DFT results

Fm-3m Al(100) on I4/mmm Gd2BiO2(001), fit 4 by r2SCAN+rVV10 => W_sep 2.39 J/m^2, minimum interfacial distance 3.36 Å, contact potential difference Φ(film) − Φ(substrate) 0.250 eV
P-4m2 CdZnTe2(100) [zincblende (110)] on P63/mmc InGaO3(10-12) by r2SCAN+rVV10 => W_sep 0.730 J/m^2, minimum interfacial distance 1.91 Å, interface dipole potential step ΔV -0.760 eV
I41/amd Sn (110) on I4/mcm Zr2Ni (211), coincidence cell 3 by r2SCAN+rVV10 => W_sep 3.15 J/m^2, minimum interfacial distance 2.54 Å, contact potential difference Φ(film) − Φ(substrate) 0.443 eV
Fd-3m YNi2 (110) on Pm-3m LaSn3 (100), coincidence cell 3 by r2SCAN+rVV10 => W_sep 2.82 J/m^2, minimum interfacial distance 2.56 Å, contact potential difference Φ(film) − Φ(substrate) -0.426 eV
Fm-3m Pt (110) on Pm-3m YbIn (100), coincidence cell 4 by r2SCAN+rVV10 => W_sep 4.33 J/m^2, minimum interfacial distance 2.59 Å, contact potential difference Φ(film) − Φ(substrate) 2.57 eV
P6/mmm YCu5 (10-10) on Cm B4C (010) by r2SCAN+rVV10 (remark: this method failed a lab check: work of separation) => W_sep 3.76 J/m^2
Fm-3m MgSe(100) on I41/a CaMoO4(001) by r2SCAN+rVV10 => W_sep 0.914 J/m^2, minimum interfacial distance 2.13 Å, interface dipole potential step ΔV 0.499 eV
Pm-3m MgPd (111) on Pmn21 Cu2MgSiSe4 (010) by r2SCAN+rVV10 (remark: this method failed a lab check: work of separation) => W_sep 1.26 J/m^2